Simulation summary

YSc2MgAu4 [R-3m] by r²SCAN → mean atoms-in-molecules (AIM) charge on Y 1.78 e, mean atoms-in-molecules (AIM) charge on Sc 1.64 e, mean atoms-in-molecules (AIM) charge on Mg 1.60 e, mean atoms-in-molecules (AIM) charge on Au -1.66 e
NaLiNbCl6 [P-31c] by r2SCAN+rVV10 → mean atoms-in-molecules (AIM) charge on Na 0.89 e, mean atoms-in-molecules (AIM) charge on Li 0.91 e, mean atoms-in-molecules (AIM) charge on Nb 2.22 e, mean atoms-in-molecules (AIM) charge on Cl -0.67 e
Y4Rh2Ir [R-3m] by r²SCAN → mean atoms-in-molecules (AIM) charge on Y 1.55 e, mean atoms-in-molecules (AIM) charge on Rh -2.10 e, mean atoms-in-molecules (AIM) charge on Ir -1.99 e
Mg2AgAu [P4/mmm] by r²SCAN → mean atoms-in-molecules (AIM) charge on Mg 1.59 e, mean atoms-in-molecules (AIM) charge on Ag -1.36 e, mean atoms-in-molecules (AIM) charge on Au -1.82 e
Sc4GeAs2Se [P2/m] by r²SCAN → mean atoms-in-molecules (AIM) charge on Sc 1.64 e, mean atoms-in-molecules (AIM) charge on Ge -1.76 e, mean atoms-in-molecules (AIM) charge on As -1.71 e, mean atoms-in-molecules (AIM) charge on Se -1.40 e
WCrRuPt [Pmmm] by r²SCAN → mean atoms-in-molecules (AIM) charge on W 0.77 e, mean atoms-in-molecules (AIM) charge on Cr 0.85 e, mean atoms-in-molecules (AIM) charge on Ru -0.41 e, mean atoms-in-molecules (AIM) charge on Pt -1.20 e
LaMgPt [P-62m] by r²SCAN → mean atoms-in-molecules (AIM) charge on La 1.38 e, mean atoms-in-molecules (AIM) charge on Mg 1.36 e, mean atoms-in-molecules (AIM) charge on Pt -2.74 e
Dy2Co12P7 [P-6] by r²SCAN → mean atoms-in-molecules (AIM) charge on Dy 1.61 e, mean atoms-in-molecules (AIM) charge on Co 0.14 e, mean atoms-in-molecules (AIM) charge on P -0.69 e
PdPtAu4 [Amm2] by r²SCAN → mean atoms-in-molecules (AIM) charge on Pd 0.08 e, mean atoms-in-molecules (AIM) charge on Pt -0.09 e, mean atoms-in-molecules (AIM) charge on Au 0.00 e
Ba2RhPdGe [P4/nmm] by r²SCAN → mean atoms-in-molecules (AIM) charge on Ba 1.17 e, mean atoms-in-molecules (AIM) charge on Rh -0.60 e, mean atoms-in-molecules (AIM) charge on Pd -1.38 e, mean atoms-in-molecules (AIM) charge on Ge -0.36 e
PdPt3 [Cmmm] by r²SCAN → mean atoms-in-molecules (AIM) charge on Pd 0.16 e, mean atoms-in-molecules (AIM) charge on Pt -0.05 e
Pt9Ga2Sn [P4/mmm] by r²SCAN → mean atoms-in-molecules (AIM) charge on Pt -0.36 e, mean atoms-in-molecules (AIM) charge on Ga 0.99 e, mean atoms-in-molecules (AIM) charge on Sn 1.24 e
BaAgBi2 [P4/nmm] by r2SCAN+rVV10 → mean atoms-in-molecules (AIM) charge on Ba 1.24 e, mean atoms-in-molecules (AIM) charge on Ag -0.23 e, mean atoms-in-molecules (AIM) charge on Bi -0.50 e
Ba2S3 [I41md] by r2SCAN+rVV10 → mean atoms-in-molecules (AIM) charge on Ba 1.46 e, mean atoms-in-molecules (AIM) charge on S -0.97 e
NaCaHgF6 [P42nm] by r²SCAN → mean atoms-in-molecules (AIM) charge on Na 0.91 e, mean atoms-in-molecules (AIM) charge on Ca 1.69 e, mean atoms-in-molecules (AIM) charge on Hg 1.63 e, mean atoms-in-molecules (AIM) charge on F -0.70 e
Li2SbPO2F6 [P1] by r²SCAN → mean atoms-in-molecules (AIM) charge on Li 0.92 e, mean atoms-in-molecules (AIM) charge on Sb 2.20 e, mean atoms-in-molecules (AIM) charge on P 3.91 e, mean atoms-in-molecules (AIM) charge on O -1.56 e, mean atoms-in-molecules (AIM) charge on F -0.80 e